{"compound": "monoclinic IrLiSi2O6", "space_group": "C2/c", "method": "DFT-r2SCAN", "atomic volume [Å^3/atom]": 10.6}